First-principles data

Q: What does r²SCAN+rVV10 give for the band of the skeletal bend at N bonded to two C, Ga and Hf (mixed with the skeletal bend at Ga bonded to four N; one mode per cell) at the reacting site after the step Hf(NMe2)4 → Hf(NMe2)3* + NMe2* on uncovered GaN(10-10) (cell covering 1.0 square nanometres) (remark: the product may have lower forms)?
A: The harmonic normal-mode frequency is 480 cm-1 and the harmonic frequency ω of the deuterated analog (D for H) is 413 cm-1.